First-principles data

AlGaZnSe4 in #82 (at 600 K) was studied in r2SCAN meta-GGA, where its force from third-order IFCs as % of that from second-order IFCs at classical thermal displacements equals 25, its percentage of the inverse lifetime of heat-carrying phonons due to four-phonon collisions equals 14 and its percentage of lattice thermal conductivity from wave-like tunnelling equals 2.